Simulation summary

When chlorine on the Al sublattice at the Σ3 (111)[11̄0] symmetric tilt grain boundary in NiAl with the CsCl structure (boundary loaded with 3.52 solute atoms per nm²) is calculated with PBEsol + Landauer transport (remark: the same calculation in r2SCAN missed its lab check on pure metals' clean boundaries; the solute changed the boundary's structure; may not be converged), the additional specific resistance due to the solute is 0.478 fΩ m², the AR is 1.16 fΩ m², the electron reflection coefficient R (mean) is 55.7 % and the G/A (Landauer) is 0.4808 ×10¹⁵ S/m².